Formula; Space group; System; Functional; Remark; Surface energy [J/m2]
(110) Y3Au4Ga2 surface; #12; film thickness 8.2 Å; PBEsol; -; 1.45
(10-10) caesium auride oxide surface; #194; film thickness 20.1 Å; vdW-DF3-opt1; doubtful: it includes the strain energy of another functional's geometry; 0.15
(110) Mg4Sc5Al surface; #123; film thickness 9.9 Å; PBEsol; -; 1.24
(110) HfTa3Si2 surface; #42; film thickness 6.6 Å; HSE06; doubtful: it includes the strain energy of another functional's geometry; 2.68